Computed values

crystal  case  method  remark  energy relative to AcB CaB stacking [meV per unit cell]  interlayer spacing between the facing atomic planes [Å]
bilayer of ZrSSe (S-Zr-Se from the bottom) on ZrSSe (Se-Zr-S from the bottom) in AcB BcA stacking  atomic planes listed from the bottom, A/B/C for anions and a/b/c for cations  optB86b-vdW  not checked against measurements; sensitive to the choice of valence shells  61.16  3.453